Simulation summary

Cu on Sn's site in CuAlSnSe4 in I-4 was studied in r²SCAN+rVV10 with HSE06 band edges (remark: further charges may be stable), where its number of unpaired spins in charge state 0 equals 3, its number of unpaired spins in charge state -1 equals 2 and its number of unpaired spins in charge state -2 equals 1.
Within r²SCAN with HSE06 band edges, a vacancy on the La sublattice in rhombohedral lanthanum aluminum oxide is found to have a number of unpaired spins in charge state -2 of 1 and a number of unpaired spins in charge state -3 of 0.00.
Sn at the Nb position in ζ-niobia was studied in r²SCAN with HSE06 band edges, where its number of unpaired spins in charge state +1 equals 0.00, its number of unpaired spins in charge state 0 equals 1 and its number of unpaired spins in charge state -1 equals 0.00.
Interstitial O in NaCa2IO6 in P21/c was studied in r²SCAN with HSE06 band edges, where its number of unpaired spins in charge state +2 equals 0.00, its number of unpaired spins in charge state +1 equals 1, its number of unpaired spins in charge state 0 equals 0.00, its number of unpaired spins in charge state -1 equals 1 and its number of unpaired spins in charge state -2 equals 0.00.
Within r²SCAN+rVV10 with HSE06 band edges, Sb on Al's site in GaAl2Sb3 in Cc (site 4a at 0.0 0.42 1.0) is found to have a number of unpaired spins in charge state +2 of 0.00, a number of unpaired spins in charge state +1 of 1, a number of unpaired spins in charge state 0 of 0.00, a number of unpaired spins in charge state -1 of 1 and a number of unpaired spins in charge state -2 of 0.00.
O on S's site in NbS3-I in P-1 (site 2i at 0.38 0.38 0.19) was studied in r²SCAN+rVV10 with HSE06 band edges, where its number of unpaired spins in charge state +2 equals 0.00, its number of unpaired spins in charge state +1 equals 1, its number of unpaired spins in charge state 0 equals 0.00 and its number of unpaired spins in charge state -1 equals 1.
Within r²SCAN with HSE06 band edges, interstitial O in Tm6UO12 in R-3 is found to have a number of unpaired spins in charge state +1 of 1, a number of unpaired spins in charge state 0 of 0.00 and a number of unpaired spins in charge state -2 of 0.00.
Within r²SCAN+rVV10 with HSE06 band edges, Mg at the Na position in tetragonal NaCsTe in P4/nmm (remark: further charges may be stable) is found to have a number of unpaired spins in charge state +1 of 0.00 and a number of unpaired spins in charge state 0 of 1.